First-principles data

PdSn4 (Ccce), (110) surface, 8.6 Å film | PBEsol | DOS near E_F (about ±0.2 eV) 0.449 states/eV per atom
(101̄0)-oriented ZnCdS₂ surface (P6₃mc), 3.5 Å thick layer | PET-OMat-S (machine-learned potential) | surface energy γ 0.24 J m-2